Mg2HgZnTe3S (Cm) by HSE06 (remark: doubtful: it includes the strain energy of another functional's geometry) -> energy of mixing from Mg2HgZnS4 and Mg2HgZnTe4 in the I-42m structure 19.59 meV/atom